formula & system & functional & remark & result \\
\hline
amorphous phase of SiO$_{2}$ & one N2 molecule, at the migration bottleneck of one glass model, inside a ring with 8 Si and 8 O members, centred 2.04 Å from the nearest atom before gas insertion, tightest contact 2.59 Å from guest N to host O & r²SCAN+rVV10 & not checked against measurements; a learned potential made the glass & E$_{a}$ for permeation (highest transition state on the easiest route through the glass vs. the free gas) 0.93 eV; diffusion barrier (highest point on the lowest-barrier path through the glass, relative to the lowest-energy site) 1.24 eV; zero-point energy correction to the permeation barrier 0.05 eV \\
OSG (SiCOH) with two methyl groups per three Si atoms (modeled as Si$_{27}$C$_{18}$O$_{45}$H$_{54}$) & one CO molecule, bottleneck geometry for a single cell: centre to nearest atom of the empty glass 1.86 Å, shortest guest–glass separation C···H 2.44 Å & PBE0-D3(BJ) on r²SCAN+rVV10 geometries & not checked against measurements; the glass is a bond-switching model & E$_{a}$ for permeation (highest transition state on the easiest route through the glass vs. the free gas) 0.15 eV; diffusion barrier (highest point on the lowest-barrier path through the glass, relative to the lowest-energy site) 0.40 eV \\